First-principles data

Formula, Space group, System, Method, Remark, Surface energy [J m-2]
ScVGe2, Pmn21, "(100) surface, 3.7 Å film", TPSS, doubtful: it includes the strain energy of another functional's geometry, 1.38
iron palladium (FePd), R3̄m, "(112̄0) face, t_film = 4.0 Å", MEAM (force field), -, 2.00
lithium iron arsenide (LiFeAs), P4/nmm, "(100) face, t_film = 3.7 Å", r²SCAN+rVV10, doubtful: it includes the strain energy of another functional's geometry, 1.57
Ru₂LaAs₂, I4/mmm, "(100) face, t_film = 6.3 Å", r²SCAN, -, 1.61
rutile zinc fluoride, P4₂/mnm, "(110) face, t_film = 10.2 Å", PBEsol+D3, -, 0.85
Al₂PdAg, Fm3̄m, "(110) face, t_film = 8.9 Å", r²SCAN, doubtful: it includes the strain energy of another functional's geometry, 1.01
β-Sn3N4, P63/m, "(0001) surface, 6.9 Å film", RPBE, doubtful: it includes the strain energy of another functional's geometry, 1.09
WNbSi₄, C2/m, "(100) face, t_film = 16.0 Å", PET-OMAD-S (machine-learned potential), -, 2.14
Ni₂PtFe, Pmmm, "(110) face, t_film = 8.4 Å", PBEsol, -, 2.05
Cu₃AgO₂, R3̄m, "(0001) face, t_film = 9.2 Å", PBE+U, doubtful: it includes the strain energy of another functional's geometry, 0.25
Ni₂GeSi, Pmn2₁, "(100) face, t_film = 8.4 Å", PBE, doubtful: it includes the strain energy of another functional's geometry, 1.62
tungsten mononitride (WN), P6₃mc, "(101̄0) face, t_film = 7.5 Å", r²SCAN, doubtful: it includes the strain energy of another functional's geometry, 1.40
B2NP, R3m, "(11-20) surface, 4.3 Å film", LDA, -, 1.27
MoW₂Si₆, C2/m, "(100) face, t_film = 17.6 Å", PBE, doubtful: it includes the strain energy of another functional's geometry, 2.43
AlGa₂N₃, P3m1, "(112̄0) face, t_film = 9.5 Å", PBEsol, -, 2.10
CoOsSb₄, P2/m, "(110) face, t_film = 8.5 Å", PET-OMat-S (machine-learned potential), -, 0.81
TiRu2Cu, P4/mmm, "(110) surface, 6.5 Å film", PW91, doubtful: it includes the strain energy of another functional's geometry, 1.93
ferroelectric lithium niobate, R3c, "(112̄0) face, t_film = 7.6 Å", PBEsol, doubtful: it includes the strain energy of another functional's geometry, 1.25
MoW₂, Fmmm, "(001) face, t_film = 20.0 Å", LDA, -, 3.75
CdMgTe₂, P3m1, "(112̄0) face, t_film = 6.9 Å", WC, doubtful: it includes the strain energy of another functional's geometry, 0.34
TiNbRu2, Fm-3m, "(110) surface, 8.7 Å film", PBEsol, -, 2.37
calcium molybdate (CaMoO₄), I4₁/a, "(001) face, t_film = 13.8 Å", PET-OMat-S (machine-learned potential), -, 0.38
Heusler Ga₂IrLi, -, "(110) face, t_film = 4.3 Å", r²SCAN, -, 1.05
TiGeO4, I41/a, "(001) surface, 10.2 Å film", LDA+U, doubtful: it includes the strain energy of another functional's geometry, 0.76
PdZnAl4, R-3m, "(11-20) surface, 4.2 Å film", PET-MAD-S 1.6 (machine-learned potential), -, 1.30
cobalt titanate (CoTiO₃), R3̄, "(0001) face, t_film = 9.3 Å", r²SCAN, -, 0.95
BiBaNa, P6̄2m, "(101̄0) face, t_film = 22.3 Å", PET-OMat-S+D3(BJ) (machine-learned potential), -, 0.61
calcium diazenide (CaN₂), I4/mmm, "(100) face, t_film = 8.9 Å", PBEsol, -, 0.67
WMo4, Fmmm, "(010) surface, 8.9 Å film", PET-MAD-S 1.6 (machine-learned potential), -, 3.09
Pd₂LaSb₂, P4/nmm, "(100) face, t_film = 9.4 Å", r²SCAN, doubtful: it includes the strain energy of another functional's geometry, 0.82
In2PAs, P3m1, "(11-20) surface, 8.4 Å film", PET-OMat-S (machine-learned potential), -, 0.44
delafossite PdCoO2, R-3m, "(11-20) surface, 4.3 Å film", PBE, -, 1.44